First-principles data

When orthorhombic AlZn2Pt5 (Pbam, orthorhombic) is calculated with DFT (r2SCAN), the unscreened plasma energy of free electrons is 3.98 eV, the least unscreened plasma energy over polarisations is 3.54 eV, the lowest plasmon is 18.26 eV, the plasmonic quality −ε1/ε2 at 633 nm is 0.47, the sunlight absorbed by an opaque piece is 35 % and the daylight through a 10 nm film is 20 %. We ran DFT (r2SCAN) on tetragonal SnPd7Sb2As2 (I4/mmm, tetragonal) and found that its unscreened plasma energy of free electrons is 4.41 eV, its least unscreened plasma energy over polarisations is 1.21 eV, its lowest plasmon is 14.70 eV, its plasmonic quality −ε1/ε2 at 633 nm is 0.58, its sunlight absorbed by an opaque piece is 32 % and its daylight through a 10 nm film is 21 %.